First-principles data

| Formula | Symmetry | Theory | Remark | ΔH_mix relative to Mg₂LaPt₂ (I4/mmm) and Ca₂LaPt₂ (I4/mmm) [meV/atom] |
|---|---|---|---|---|
| Pt₄La₂Mg₃Ca | C222 | hybrid DFT (HSE06) | doubtful: it includes the strain energy of another functional's geometry | 9.694 |